Simulation summary

r2SCAN+rVV10 gives C7H8N4S [P21] a mean Bader atomic volume of carbon of 8.7 Å³, a mean Bader atomic volume of hydrogen of 6.0 Å³, a mean Bader atomic volume of nitrogen of 13.8 Å³ and a mean Bader atomic volume of sulfur of 28.6 Å³. r2SCAN predicts that BaSr10Ca2 [Fmmm] has a mean Bader atomic volume of barium of 50.1 Å³, a mean Bader atomic volume of strontium of 54.0 Å³ and a mean Bader atomic volume of calcium of 70.5 Å³.